Calculated properties

(100)-oriented As1 Cr1 Te1 surface [#29], d_slab = 6.3 Å | LDA | ionization potential (IP): 5.10 eV
(010)-oriented Br3 Cs1 Pd1 surface [#12], d_slab = 10.7 Å | rev-vdW-DF2 | ionization potential (IP): 6.16 eV
LaVNiP2 [I-4m2], (100) surface, 3.8 Å film | r2SCAN+rVV10 | ionization potential (IP): 3.97 eV
(010)-oriented ordered Mg0.5Hg0.5S surface [#8], d_slab = 5.7 Å | HISS | ionization potential (IP): 6.67 eV